## europium disilicide [No. 191]
DFT-r2SCAN results
remark: not the ground state
electronic density of states near the Fermi level (within about 0.2 eV): 0.534 states/eV per atom
average electron speed at the Fermi level: 4.183 10⁵ m/s
spin polarization ratio near the Fermi energy: 2.35 %
maximum local spin moment: 6.417 μB

## zirconium titanium bismuth phosphide Zr$_3$TiBi$_2$P$_2$ [No. 156]
SG4 results
electronic density of states near the Fermi level (within about 0.2 eV): 0.326 states/eV per atom

## TiHfNiAu [P4mm]
r²SCAN-L results
electronic density of states near the Fermi level (within about 0.2 eV): 0.659 states/eV per atom
average electron speed at the Fermi level: 3.266 10⁵ m/s

## YTiPtPd intermetallic [No. 216]
DFT-HSE06 results
electronic density of states near the Fermi level (within about 0.2 eV): 0.742 states/eV per atom
average electron speed at the Fermi level: 4.113 10⁵ m/s

## ZrTiVS6 [P3m1], on the lattice of ZrTiSnS6
DFT-r2SCAN results
electronic density of states near the Fermi level (within about 0.2 eV): 0.332 states/eV per atom
spin polarization ratio near the Fermi energy: 91.30 %
maximum local spin moment: 1.353 μB

## lanthanum iridium silicide LaIrSi$_3$ [No. 107]
DFT-r2SCAN results
electronic density of states near the Fermi level (within about 0.2 eV): 0.304 states/eV per atom

## BaPt$_2$Li$_4$ intermetallic [No. 139]
DFT-r2SCAN results
electronic density of states near the Fermi level (within about 0.2 eV): 0.476 states/eV per atom

## As1 B2 Bi3 Ga2 [No. 5]
vdW-DF3-opt2 results
electronic density of states near the Fermi level (within about 0.2 eV): 0.034 states/eV per atom

## Mg$_4$AlSn intermetallic [No. 123]
DFT-r2SCAN results
electronic density of states near the Fermi level (within about 0.2 eV): 0.331 states/eV per atom

## Nb$_2$TaIr intermetallic [No. 131]
HSEsol results
electronic density of states near the Fermi level (within about 0.2 eV): 0.314 states/eV per atom

## BaAgIn$_2$ intermetallic [No. 160]
MS0 results
electronic density of states near the Fermi level (within about 0.2 eV): 0.476 states/eV per atom
average electron speed at the Fermi level: 5.922 10⁵ m/s

## Sc2AlHg [Fm-3m]
DFT-r2SCAN results
electronic density of states near the Fermi level (within about 0.2 eV): 0.743 states/eV per atom
average electron speed at the Fermi level: 3.173 10⁵ m/s